DFT (r2SCAN) predicts that CaNi₃Al₂ (Cmmm) has an enthalpy of formation of -0.41 eV/atom.
DFT (r2SCAN) gives Pa₃Ni₄Si₄ (Immm) a total magnetic moment per atom of 0.00 μ_B/atom.
hybrid DFT (HSE06) predicts that CdIn2S4 (Fd-3m) has a calculated minimum direct band gap of 2.43 eV. In the lab, it shows a smallest direct gap of 2.62 eV (spinel, 300 K, allowed transition, optical).
DFT (r2SCAN) gives SrRh₂Si₉ (C2/c) a mean atomic volume of 17.1 Å³/atom.
r2SCAN+rVV10 gives Pt₂InS₃ (P3̄m1) an enthalpy of formation of -0.53 eV/atom.
hybrid DFT (HSE06) gives SrLa₂O₄ (Pnma) a calculated minimum direct band gap of 4.74 eV.
DFT (r2SCAN) gives a MoNi₁₅Si₂₄(101̄0) slab (P3m1) (nonmagnetic calculation) a specific surface energy of 1.50 J/m^2.
r2SCANh predicts that MgCd₁₆Be₇O₂₄ (Pm) has an enthalpy of formation of -1.74 eV/atom.
DFT (r2SCAN) predicts that CeTh₂O₆ (Immm) has an enthalpy of formation of -4.03 eV/atom.
DFT (r2SCAN) gives a neutral Cu vacancy in Cu2HgIn2S5 (C2221) (Cu-rich) a formation energy of 0.78 eV.
DFT (r2SCAN) gives the neutral V_Ba defect in Ba₂P₂Se₆ (barium hexaselenohypodiphosphate) (P2₁/c) (Ba-rich conditions) a formation energy of 7.84 eV.
r2SCAN+U gives the (10-14) surface of rhombohedral LaFeO3 (R-3c) a H adsorption energy at an anion site of -0.75 eV.